First-principles data

At the RPBE ΔSCF on r2SCAN+rVV10 geometries level, a surface Ir atom (bonded to 9 Ir, and to S of the adsorbate; 0.1 Å above the adsorbate-free surface's top heavy atom; one of 3 alike) beside reacted SF4 (split into F3S (on Ir) and F (on Ir)) on clean Ir(111) (surface coverage 0.98 nm⁻²) (remark: its lab check passed, but had no case like this; other products may be lower) shows an Ir 4f7/2 BE (vs. E_F, one-point calibration to experiment) of 60.43 eV and a XPS chemical shift of Ir 4f7/2 from the substrate component of -0.38 eV.